[PBEsol ΔSCF on r2SCAN+rVV10 geometries] fluorinated (-111) surface of monoclinic HfO2 with 18.3 F atoms per nm², surface Hf atom (bonded to 4 F and 4 O; 2.2 Å below the adsorbate-free surface's top heavy atom) beside intact adsorbed acetic acid, coverage 0.76 per nm² (remark: its lab check passed, but had no case like this; the surface is metastable, as it has a lower form; its calibration, in a metal, may not carry over; a bond of the surface opens; less sure for a transition metal in a compound): Hf 4f7/2 core ionization energy (relative to the vacuum level of the surface with no adsorbate, calibrated using one experimental peak) = 24.17 eV
[HSE06 ΔSCF on r2SCAN+rVV10 geometries] amorphous SiO2 surface with Si-CH3 species at an areal density of 4.1 nm⁻², Hf atom (in a molecule with no bond to the surface; bonded to 3 N and 5 C) of intact adsorbed HfCp(NMe2)3, coverage 0.69 per nm² (remark: its lab check passed, but had no case like this; one small patch, and a learned potential made the glass; its calibration, in a metal, may not carry over; less sure for a transition metal in a compound): Hf 4f7/2 core ionization energy (relative to the vacuum level of the surface with no adsorbate, calibrated using one experimental peak) = 19.77 eV
[HSE06 ΔSCF on r2SCAN+rVV10 geometries] bare amorphous InGaZnO4, Hf atom (bonded to 3 N and 5 C, and to O of the surface) of intact adsorbed HfCp(NMe2)3, coverage 0.86 per nm² (remark: its lab check passed, but had no case like this; one small patch, and a learned potential made the glass; its calibration, in a metal, may not carry over; less sure for a transition metal in a compound): Hf 4f7/2 core ionization energy (relative to the vacuum level of the surface with no adsorbate, calibrated using one experimental peak) = 21.83 eV